Calculated properties

The Cl–vacancy complex (Cl_O–v_O) in monoclinic zirconia (charge 0, spin 1/2, on the O site with 3 Zr at a mean 2.09 Å and the O site with 3 Zr at a mean 2.09 Å, about C1 symmetry, nucleus: Zr with 6 O at 2.03 to 2.32 Å, 4.01 Å from the atom with the most spin) was studied in PBEsol on HSE06 geometries (remark: hardly checked against measurements for such a metal; the orbital term is left out, and may be large; the isotropic part lacks core polarization), where its ⁹¹Zr anisotropic hyperfine coupling constant b (A∥ = a + 2b) equals 0.67 MHz.

Within DD-PBE0 on HSE06 geometries, the Mg–W complex (Mg_Hf–W_Hf) in HZO (Pc) (polar orthorhombic phase, Hf and Zr in alternate (001) planes, charge +1, spin 1/2, about C1 symmetry, nucleus: Zr with 7 O at 2.02 to 2.28 Å, 2.28 Å from the atom with the most spin) (remark: the isotropic part lacks core polarization) is found to have a ⁹¹Zr anisotropic hyperfine coupling constant b (A∥ = a + 2b) of -0.28 MHz.